First-principles data

According to PBEsol, Co3TaTi2 (P4/mmm) has a density of states N(E) averaged over approximately EF ± 0.2 eV of 0.942 states/eV per atom, a polycrystalline shear modulus in the Voigt-Reuss-Hill approximation of 63.52 GPa, a Young's modulus (Voigt–Reuss–Hill average) of 173.5 GPa, a C11 of 281.5 GPa, a C12 of 198.6 GPa and a C13 of 162.5 GPa.

According to HSE06, a neutral Ta antisite on the Zr site (site 3 of 3) in WTaZr3C5 (Cm) (relative to the pure elements, supercell of 30 atoms) (remark: doubtful: it includes the strain energy of another functional's geometry) has a defect formation enthalpy ΔHf of 0.49 eV.

According to PBEsol, BaSrPtGe (R3m) has an enthalpy of formation of -0.71 eV/atom.

According to rVV10, Bi2Sb2S3Se3 (Pmc21) has a CBM effective mass of 0.39 mₑ.

At the PBEsol level, ordered Hf2Ge0.5Si0.5 (P4/mcc) shows a C44 of 121.5 GPa, a Poisson's ratio (Hill) of 0.217, a longitudinal acoustic velocity (polycrystalline average) of 4.792 km/s, a transverse acoustic velocity vT in polycrystalline form of 2.880 km/s and a Debye temperature (elastic) of 358.7 K.

At the HSE06+BSE level, Mg3CaO8 (R-3) shows a binding energy of the lowest zero-momentum exciton of 2.897 eV and a 589 nm refractive index with excitonic contributions included of 1.773.

According to PBEsol, Ni4Nb2TaHfSi8 (I4mm) has a volume of 13.7 Å3/atom.

At the PBEsol level, a (10-11)-oriented film of Pt4Co (~7 Å thick ({733} of the parent cubic lattice), outermost Pt replaced by Ni) shows a WF of 5.31 eV.

According to HSE06, In3AlCu2Au2Te8 (C2) has a computed band gap of 0.79 eV.

According to r2SCAN, B at the C position (site 1 of 3) in SnSi5C3Ge3 (Pmm2) (1 out of 12) has an a-axis lattice constant of 3.533 angstrom, a b of 3.563 angstrom, a c-axis lattice parameter of 15.53 angstrom, an average of the 4 shortest interatomic distances from the doping site of 2.146 angstrom and a volumetric strain based on volume per atom of 0.382 %.

At the r2SCAN level, the (010) surface plane of InCuAg4 (Amm2) (8.8 Å slab) shows a γ_surf of 0.86 J/m2.

According to AM05, a neutral Pd-on-In antisite in YPd9In2 (P4/mmm) (24-atom cell, from the pure elements) (remark: doubtful: it includes the strain energy of another functional's geometry) has a defect formation enthalpy ΔHf of 2.14 eV.

According to PBEsol, a neutral Pt antisite on the Ru site in PtRu (R-3m) (32-atom cell, Pt-rich growth conditions) has a defect formation enthalpy ΔHf of -0.14 eV.

According to HSE06, the (10-11) surface plane of In2Ti2N (R-3m) (10.8 Å slab) has a WF of 3.38 eV.

According to N12-SX, a sheet of RuInI6 (C2) (1 layer) has a total magnetic moment per atom of 0.12 μB/atom.

At the r²SCAN+SOC level, the (100) surface plane of BiPd2Ca2 (C2/c) (14.6 Å slab) shows a density of states N(E) averaged over approximately EF ± 0.2 eV of 0.283 states/eV per atom.

According to HSE06, Pt3MnLa2As4 (P-4m2) (remark: not the ground state) has a density of states N(E) averaged over approximately EF ± 0.4 eV of 0.232 states/eV per atom, a spin polarisation in the vicinity of the Fermi level of 5.71 % and a largest on-site spin moment of 4.288 Bohr magnetons.

According to HSEsol, a (100) film of Fe3Ir8 (about 8 Å thick ({510} on the underlying cubic axes), with Pt for the outermost Ir) has a density of states N(E) averaged over approximately EF ± 0.2 eV of 0.552 states/eV per atom, a spin polarisation in the vicinity of the Fermi level of -4.48 % and a largest on-site spin moment of 3.634 Bohr magnetons.

According to r2SCAN, a neutral vacancy on the Cl sublattice (site 3 of 3) in a sheet of Nb3TeCl7 (33-atom supercell) has a distance between the outermost atomic planes of 3.811 angstrom, an average outward displacement of the defect's nearest neighbors of 0.061 angstrom and a maximum displacement of a host atom from its unrelaxed position of 0.107 angstrom.

At the r2SCAN level, Al3B2N4P (Imm2) shows a density of states N(E) averaged over approximately EF ± 0.4 eV of 0.084 states/eV per atom and an E_mix (ref. B5N4P and Al5N4P, both Imm2) of 158.4 meV per atom.

According to vdW-DF, the (11-20) surface plane of WNb3CN3 (P3m1) (7.3 Å slab) has a WF of 3.86 eV.

According to PET-OMat-S (machine-learned potential), the (11-20) surface of Pt3NiAl5 (P3m1) (8.3 Å film) has a γ_surf of 1.23 J/m2.

At the rVV10 level, SrBi2O4 (R-3m) shows a computed band gap of 2.25 eV.

According to r2SCAN, PrNaO2 (I41/amd) has a largest on-site spin moment of 1.856 Bohr magnetons.

At the DD-PBE0+SOC level, S at the Se position in ZnCuCsSe2 (Cmme) (6.25% S-doped) shows a computed widest gap in the density of states around EF of 3.320 eV and a computed energy gap between occupied and unoccupied states of 3.320 eV.

At the vdW-DF level, the (11-20) surface of Ba2CuZn (R3m) (8.9 Å film) shows a WF of 1.24 eV.

At the optB88-vdW level, Hf6CN2 (P-31m) shows a density of states N(E) averaged over approximately EF ± 0.4 eV of 0.713 states/eV per atom.

At the r2SCAN level, a (001)-oriented film of FeZr2Sc (film thickness ~8 Å, plane indexed on the ordered lattice, Mn replacing the outermost Fe atoms) shows a density of states N(E) averaged over approximately EF ± 0.2 eV of 1.232 states/eV per atom.

According to r2SCAN, a neutral vacancy on the Pd sublattice (site 2 of 3) in CuPd4Sr2Ge3 (P-4m2) (30-atom supercell) has a density of states N(E) averaged over approximately EF ± 0.4 eV of 0.499 states/eV per atom.

According to r2SCAN, the (100) surface of Cu3InSe4 (I-42m) (8.4 Å film) has a mean distance to the closest neighbouring atom of 2.378 angstrom, a film thickness measured between the outermost atomic centers of 8.332 angstrom and a minimum interatomic distance of 2.288 angstrom.

At the PBEsol level, a neutral vacancy on the Ge sublattice in Sn2GeSiO8 (P2/m) (relative to the pure elements, supercell of 48 atoms) shows a defect formation enthalpy ΔHf of 11.79 eV.

At the PBEsol level, the (110) surface plane of AlV3 (P4/mmm) (8.6 Å slab) shows a γ_surf of 2.52 J/m2.